DFT results

PBE run on ordered Sc0.75In0.25N [C2/m], C2/m order with 46% unlike pairs finished: relative energy vs. the C2/m ordering with 42% heteroatomic pairs = 7.841 meV/atom
r²SCAN run on Hf3N4Nb [C2/c] (remark: doubtful: it includes the strain energy of another functional's geometry) finished: relative energy vs. the C2/m ordering with 42% heteroatomic pairs = 7.410 meV/atom